| Compound | Space group | System | Theory | Remark | Result |
|---|---|---|---|---|---|
| stannite copper cadmium tin selenide | - | C-on-Se substitution, sublattice concentration 1/16 | r2SCAN meta-GGA | - | calculated gap between filled and empty levels 0.000 eV |
| hafnium orthosilicate | I41/amd | Mn-on-Hf substitution, sublattice concentration 1/6 | HSE06 hybrid DFT | - | calculated gap between filled and empty levels 0.000 eV; net spin moment of the cell 3 μB; largest spin moment on one atom 3.757 μB |
| HgZn5Se6 | P1 | neutral Zn vacancy (site 1 of 5), 24-atom cell | HSE06 hybrid DFT | - | calculated gap between filled and empty levels 0.000 eV |
| Ba2LaTaO6 | R-3 | Ce-on-Ba substitution, with 25% cerium | HISS | - | calculated gap between filled and empty levels 0.648 eV; net spin moment of the cell 2 μB; largest spin moment on one atom 1.013 μB |
| copper zinc tin sulfide | I-4 | Pd-on-Sn substitution, sublattice concentration 1/4 | DFT (PBEsol) | - | calculated gap between filled and empty levels 0.000 eV |
| Ge7Si9 | Cm | P substituting for Si (site 7 of 9), 11.1% P | GFN1-xTB (tight binding) | - | calculated gap between filled and empty levels 0.000 eV |
| hafnium trisulfide | P21/m | Pd-on-Hf substitution, sublattice concentration 1/8 | HSE06+D3(BJ) | - | calculated gap between filled and empty levels 0.976 eV |
| In4Al3As2Sb5 | Cm | Pb-on-In substitution (site 3 of 4), sublattice concentration 1/12 | HSE06 hybrid DFT | - | calculated gap between filled and empty levels 0.000 eV |
| GdBiO3 | Cm | N-on-O substitution (site 4 of 4), with 8.33% nitrogen | HSE06 hybrid DFT | - | calculated gap between filled and empty levels 2.505 eV; net spin moment of the cell 29 μB; largest spin moment on one atom 6.926 μB |
| magnesium molybdate | C2/c | N-on-O substitution (2-fold site), sublattice concentration 1/24 | HSE06+D3(BJ) | - | calculated gap between filled and empty levels 1.918 eV; net spin moment of the cell 1 μB; largest spin moment on one atom 0.609 μB |
| MnNiS4 | - | isolated sheet | DFT (PBEsol) | doubtful: the moment doesn't fit the electron count, so bands are partly filled on this k-mesh | calculated gap between filled and empty levels 0.000 eV |
| Cd7SnS2Se6 | P1 | neutral S-site vacancy (next to 4 Cd and 2 Sn), 32 atoms/cell | HSE06 hybrid DFT | - | calculated gap between filled and empty levels 0.000 eV |
| Tl2ZrBr6 | C2/m | Zn substituting for Tl, 1 in 8 | ωB97X | - | calculated gap between filled and empty levels 5.735 eV; net spin moment of the cell 1 μB; largest spin moment on one atom 0.708 μB |
| SrCa2CuF8 | P-1 | - | HSE06 hybrid DFT | - | calculated gap between filled and empty levels 5.409 eV; largest spin moment on one atom 0.828 μB |
| In5Ga2P3Sb4 | Cm | - | r2SCAN meta-GGA | - | calculated gap between filled and empty levels 0.000 eV |
| InAl2B2As5 | R3m | Ge-on-As substitution (site 3 of 5), sublattice concentration 1/15 | mBEEF | doubtful: the cell isn't fully relaxed | calculated gap between filled and empty levels 0.000 eV |
| Ga3Al3As4Sb2 | P3m1 | Si-on-Al substitution (site 3 of 3), sublattice concentration 1/12 | r2SCAN meta-GGA | - | calculated gap between filled and empty levels 0.000 eV |
| Al6P2AsSb3 | P3m1 | Se substituting for Sb (site 1 of 3), 1 in 12 | SOGGA | - | calculated gap between filled and empty levels 0.000 eV |
| ScRhZn4 | F-43m | neutral Zn on the Rh site, 24 atoms/cell | optB86b-vdW | - | calculated gap between filled and empty levels 0.000 eV |
| In7P5As2 | I-4m2 | Zn-on-In substitution (site 2 of 4), sublattice concentration 1/14 | DFT (PBEsol) | - | calculated gap between filled and empty levels 0.000 eV |
| Na6P2SbSe7 | Cm | middle pair | DFT (PBEsol) | - | calculated gap between filled and empty levels 0.000 eV |
| Mg2ScBiO6 | R3 | - | LC-ωPBE | - | calculated gap between filled and empty levels 9.532 eV |
| HfZrSn2Se8 | P-3m1 | As substituting for Se (site 2 of 4), 1 in 24 | HSE06+D3(BJ) | - | calculated gap between filled and empty levels 0.000 eV |
| HgZn2SeTe2 | Pm | Cd-on-Zn substitution (site 4 of 4), with 6.25% cadmium | DFT-LDA | - | calculated gap between filled and empty levels 0.000 eV |